Calculated properties

Calculations on interstitial H in amorphous InGaZnO4 (cooled at 270 K/ps) (168-atom sample no. 5) with HSE06 + transition-state theory with r²SCAN prefactors (remark: a learned potential made the glass; the activation energy is too high, to judge by measurements; the highest saddle's energy is only estimated) yield a common logarithm of the defect's effective diffusion coefficient in cm² s⁻¹, 100 °C, EF = EC, trapping at charge -1 included of -15.1, a common logarithm of the defect's effective diffusion coefficient in cm² s⁻¹, 200 °C, EF = EC, trapping at charge -1 included of -12.2, a common logarithm of the defect's effective diffusion coefficient in cm² s⁻¹, 300 °C, EF = EC, trapping at charge -1 included of -10.3 and a common logarithm of the defect's effective diffusion coefficient in cm² s⁻¹, 400 °C, EF = EC, trapping at charge -1 included of -9.0.

With optB88-vdW//rev-vdW-DF2, we obtain for H2 on Ir(111) (remark: the same calculation in rev-vdW-DF2 missed its lab check on binding energies) an adsorption Gibbs free energy ΔG_ads(T, p) at T = 200 °C and p = 10 Pa, harmonic approximation of 0.58 eV, an adsorption Gibbs free energy ΔG_ads(T, p) at T = 300 °C and p = 10 Pa, harmonic approximation of 0.70 eV and an adsorption Gibbs free energy ΔG_ads(T, p) at T = 400 °C and p = 10 Pa, harmonic approximation of 0.82 eV.

Calculations on the reaction MoOF3* + H2 → MoHF3(OH)* on amorphous SiO2 with 4.1 OH per nm² plus the O-MoOF3* groups left by O-H* + MoOF4 → O-MoOF3* + HF (1.45 nm² surface unit cell) with HSE06-D3(BJ)//r²SCAN+rVV10 (remark: not checked against measurements; one patch of a glass that a learned potential made; the slab has a lower form) yield an energy barrier with respect to the adsorbed state of 2.45 eV, a transition-state energy relative to the separated reactants of 2.33 eV and a reaction energy to the adsorbed products, relative to the separated reactants of 1.21 eV.

Calculations on hexafluoroacetylacetone (enol) adsorbed on β-Si3N4(0001) with 6.0 F and 6.0 NH per nm² (molecular adsorption, coverage 0.67 nm⁻²) with ωB97M-V//r²SCAN+rVV10 (remark: not checked against measurements) yield an adsorption energy (negative if bound) of -0.63 eV.

Calculations on a Ga atom (bonded to 4 O; 3.91 Å from the defect) at interstitial H (charge -1; as H on metal; nearest metals Zn at 1.6 Å, In at 2.0 Å, Zn at 2.8 Å, Zn at 3.5 Å and Zn at 3.6 Å) in a-In–Ga–Zn–O with cation ratio In:Ga:Zn = 2:1:2 with r²SCAN (remark: such values missed their lab check; a learned potential made the glass; usually not the lowest form at this charge) yield a ⁷¹Ga quadrupolar coupling constant C_Q of 23.2 MHz and an asymmetry ηQ of the quadrupole coupling tensor of 0.12.

With HSE06-D3(BJ)//r²SCAN+rVV10, we obtain for the reaction O-H* + HfI4 → O-HfI3* + HI on amorphous HfO2 with 6.7×10¹⁴ OH/cm² (1.19 nm² surface unit cell) (remark: not checked against measurements; one patch of a glass that a learned potential made) a reaction energy to the adsorbed products, relative to the separated reactants of -2.93 eV, a ΔE_rxn (separated reactants → separated products) of -2.25 eV and a desorption energy of the gaseous by-product of 0.69 eV.

With r²SCAN+rVV10, we obtain for the reaction MoOF4 → MoF4* + O* at a full inhibitor layer of acetylacetone (enol) (bound by Hacac → C5H7O2* + ½ H2; 3.3 per nm²) on Mo (110), bare (1.54 nm² surface unit cell) (remark: not checked against measurements) a reaction energy to the adsorbed products, relative to the separated reactants of -0.43 eV.

With RPBE//rev-vdW-DF2, we obtain for the reaction H2O* + F* → HF* + OH* on Rh(111) (remark: a lower minimum lies just before the saddle) an Ea relative to separately adsorbed reactants of 0.16 eV.

With B2GP-PLYP-D3(BJ)//ωB97X-D3(BJ), we obtain for the gas-phase dissociative electron attachment e⁻ + GaF2 → GaF + F⁻ (remark: not checked against measurements) a thermochemical onset at 0 K of -0.43 eV.

Calculations on perovskite-structured GdScO3 (monodomain P21/m phase under 0% (001) epitaxial strain, pseudocubic axes chosen so that a ≤ b, 0 K, lattice vectors fixed) with DFT-LDA (remark: not checked against measurements; functionals give different space groups) yield an average static dielectric constant of 23.9, a static dielectric constant perpendicular to the film of 23.1, a static dielectric constant along a of 22.8, a zero-frequency dielectric constant for E ∥ b of 26.1 and a static relative permittivity along the c axis of 23.0.

With harmonic transition-state theory on rev-vdW-DF2, we obtain for the elementary step RuO(OH)* + * → RuO2* + H* on Ru(10-11) (remark: this method missed its lab check on barriers) a 200 °C forward rate constant, log10(k/s⁻¹) of 5.4, a 300 °C forward rate constant, log10(k/s⁻¹) of 6.8, a 400 °C forward rate constant, log10(k/s⁻¹) of 7.8 and a 300 °C reverse rate constant per site at unit coverages, log10(k/s⁻¹) of 2.9.

Calculations on [SnF4(OH)2]2− in water (octahedral, S = 0) with B3LYP-D4/C-PCM with 12 explicit outer waters yield a mean distance from tin to the coordinated fluorine atoms of 2.042 Å, an average Sn–O distance to the hydroxo ligands of 2.025 Å, a number of hydrogen bonds donated to outer-sphere water molecules of 2 and a no. of H-bonds accepted from outer H₂O of 9.

Calculations on Er_Zr in tetragonal O2Zr (No. 137) (atoms exchanged with reservoirs of the pure elements) with rev-vdW-DF2 with HSE06 band edges (remark: the guest's 4f shell is frozen; not checked against measurements) yield a formation energy with the Fermi level at midgap of 0.61 eV and a ground-state defect charge for EF − EV = Eg/2 of -1 e.

Calculations on neutral Ge–Si bond hydrolysis in Ge(SiH3)3–SiH3 (SiGe cluster model) in water (extra explicit H2O: 3, medium: pure water, mechanism: direct with no adduct) with PBE0-D3(BJ)/SMD//B3LYP-D4 (remark: this method missed its lab check; the change with temperature is unreliable; ωB97M-V's barriers for Ge and SiGe are far above those from measured etch rates) yield a common logarithm of the transition-state theory (TST) rate per bond per second in pure water at 80 °C of -19.9 and a common logarithm of the transition-state theory (TST) rate per bond per second in pure water at 160 °C of -15.1.

With B2GP-PLYP-D3(BJ)//ωB97X-D3(BJ), we obtain for the gas-phase dissociative ionization e⁻ + AlMe(NH2)2 → AlMe(NH2) + NH2⁺ + 2 e⁻ (remark: not checked against measurements) a thermochemical onset at 0 K of 15.66 eV.

With HSE06 on r²SCAN+rVV10 geometries, we obtain for Sr:ZrO2 in the antipolar Pbca phase, 3.12 cation% Sr, with compensating V_O on 1.56% of O sites (lattice-matched to the polar phase's (001) plane under +1% biaxial strain, own minimum-energy orientation, cation disorder from a single Zr31SrO63 SQS) (remark: not checked against measurements) a highest occupied electronic level measured from that of the polar Pca2_1 film, with energies lined up at the anions of -0.11 eV and an E_CBM − E_CBM(polar Pca21 film), aligned at the anions of 0.24 eV.